Simulation summary

Si₂CN₄ [#5] was studied in r2SCAN+rVV10, where its net moment equals 0.0 μB/atom. barium cadmium vanadium oxide (BaCdV₂O₆) [#225] was studied in DFT-r2SCAN, where its net moment equals 0.2 μB/atom. radium palladium iodide (RaPdI₆) [#148] was studied in r2SCAN+rVV10, where its net moment equals 0.0 μB/atom. Within r2SCAN+U, strontium calcium iron oxide (SrCaFe₂O₆) [#155] is found to have a net moment of 0.8 μB/atom. Ni₃TeO₆ [#146] was studied in r2SCAN+U, where its net moment equals 0.0 μB/atom. sodium rhodium ruthenium oxide (Na₅Rh₂RuO₈) [#12] was studied in DFT-r2SCAN (remark: the magnetic order is undecided), where its net moment equals 0.1 μB/atom. TiNI [#59] was studied in DFT-PBE, where its net moment equals 0.0 μB/atom. Within DFT-r2SCAN, Eu₂PtBi intermetallic [#63] is found to have a net moment of 0.0 μB/atom. Within DFT-PBE, Hf₂Ir₂Zn intermetallic [#127] is found to have a net moment of 0.0 μB/atom. Within DFT-r2SCAN, ZrRuAs [P-62m] is found to have a net moment of 0.0 μB/atom. thallium indium chloride (Tl₃InCl₆) [#2] was studied in HSEsol, where its net moment equals 0.0 μB/atom. Nb2V2C3 [R-3m] was studied in DFT-r2SCAN, where its net moment equals 0.0 μB/atom. francium thallium lutetium selenide (FrTlLu₂Se₄) [#166] was studied in HSEsol, where its net moment equals 0.0 μB/atom. lithium nickel aluminum oxide (Li₅Ni₈Al₅O₁₈) [#12] was studied in r2SCAN+U, where its net moment equals 0.0 μB/atom. Within r2SCAN+rVV10, BiTlSeI₂ [#11] is found to have a net moment of 0.0 μB/atom. Within DFT-r2SCAN, Zr6FeTe2 [P-62m] is found to have a net moment of 0.1 μB/atom. Within vdW-DF-cx, 2H-NbSe₂ is found to have a net moment of 0.0 μB/atom. Ba2FeO3 [Immm] was studied in DFT-HSE06, where its net moment equals 0.0 μB/atom. Within r2SCAN+rVV10, NaBaAs [P63/mmc] is found to have a net moment of 0.0 μB/atom. Within r2SCAN+rVV10, TlAlTi2O6 [Cmcm] is found to have a net moment of 0.0 μB/atom. Within r2SCAN+rVV10, matlockite-type BaClF is found to have a net moment of 0.0 μB/atom. Cs2AuAs [Cmcm] was studied in DFT-PBE, where its net moment equals 0.0 μB/atom. Within r2SCAN+rVV10, Na2SnSe3 [Cc] is found to have a net moment of 0.0 μB/atom. sodium vanadium fluoride (NaVF₃) [#182] was studied in r2SCAN+U, where its net moment equals 0.0 μB/atom.